With DFT (r2SCAN), we obtain for W$_{2}$Al$_{3}$Si(111) surface [C222$_{1}$, no. 20] an E$_{surf}$ of 2.06 J m⁻².
Calculations on the (001) surface of Li2Mg3F8 [P43212] with r2SCAN+rVV10 (remark: perhaps lowered by a distortion) yield an E$_{surf}$ of 0.44 J m⁻².
Calculations on the (012) surface of Tl2CuVTe4 [Fddd] with r2SCAN+rVV10 yield an E$_{surf}$ of 0.24 J m⁻².
Calculations on the (011) surface of Sr3Cl2F4 [Amm2] with r2SCAN+rVV10 yield an E$_{surf}$ of 0.63 J m⁻².
Calculations on KInO$_{2}$(100) surface [Pna2$_{1}$, no. 33] with DFT (r2SCAN) yield an E$_{surf}$ of 0.72 J m⁻².
Calculations on the (0001) surface of Ti4Nb2HgB10O2 [P-6m2] with DFT (r2SCAN) yield an E$_{surf}$ of 0.19 J m⁻².
With r2SCAN+rVV10, we obtain for CsIn$_{3}$Br$_{6}$(112) surface [Pnnm, no. 58] an E$_{surf}$ of 0.23 J m⁻².
With DFT (r2SCAN), we obtain for Na$_{2}$CrO$_{3}$(110) surface [Cc, no. 9] (remark: may be polar) an E$_{surf}$ of 0.55 J m⁻².
Calculations on Ba$_{2}$TaO$_{4}$(100) surface [I4/mmm, no. 139] with DFT (r2SCAN) yield an E$_{surf}$ of 1.02 J m⁻².
Calculations on the (20-21) surface of Ag3Zn [P63/mmc] with DFT (r2SCAN) yield an E$_{surf}$ of 1.00 J m⁻².
Calculations on CuTiS$_{2}$(10$\bar{1}$4) surface [R3m, no. 160] with DFT (r2SCAN) yield an E$_{surf}$ of 0.48 J m⁻².
Calculations on Zn$_{2}$SiS$_{4}$(111) surface [Pnma, no. 62] with r2SCAN+rVV10 (remark: perhaps lowered by a distortion) yield an E$_{surf}$ of 0.46 J m⁻².
With DFT (r2SCAN), we obtain for the (211) surface of La4NiAg [F-43m] (no spin) an E$_{surf}$ of 0.86 J m⁻².
Calculations on the (011) surface of ZrBr2 [P-1] with r2SCAN+rVV10 yield an E$_{surf}$ of 0.24 J m⁻².
Calculations on Zr$_{6}$ON$_{2}$(110) surface [Pnnm, no. 58] with DFT (r2SCAN) yield an E$_{surf}$ of 2.01 J m⁻².
Calculations on Sr$_{2}$Th$_{3}$CSb$_{3}$(10$\bar{1}$2) surface [P6$_{3}$/mcm, no. 193] with DFT (r2SCAN) yield an E$_{surf}$ of 0.70 J m⁻².
With r2SCAN+rVV10, we obtain for Ta$_{2}$Co$_{2}$GaSb(111) surface [Pmc2$_{1}$, no. 26] an E$_{surf}$ of 1.90 J m⁻².
Calculations on Ga$_{3}$AsSe$_{3}$(20$\bar{1}$) surface [Cm, no. 8] with r2SCAN+rVV10 (remark: may be polar) yield an E$_{surf}$ of 0.63 J m⁻².
Calculations on the (10-10) surface of YCo4B [P6/mmm] with DFT (r2SCAN) yield an E$_{surf}$ of 2.14 J m⁻².
Calculations on BeAl$_{2}$C$_{2}$(11$\bar{2}$0) surface [R3m, no. 160] with DFT (r2SCAN) yield an E$_{surf}$ of 1.99 J m⁻².
Calculations on the (001) surface of PdHgAl [P4mm] with DFT (r2SCAN) yield an E$_{surf}$ of 0.47 J m⁻².
Calculations on Cs$_{2}$ThCl$_{4}$F$_{2}$(021) surface [C2/m, no. 12] with r2SCAN+rVV10 (remark: perhaps lowered by a distortion) yield an E$_{surf}$ of 0.25 J m⁻².
With DFT (r2SCAN), we obtain for the (010) surface of CaRh3Ge2 [Imma] an E$_{surf}$ of 1.65 J m⁻².
With r2SCAN+rVV10, we obtain for Ta$_{2}$Te(001) surface [P4/nmm, no. 129] an E$_{surf}$ of 0.26 J m⁻².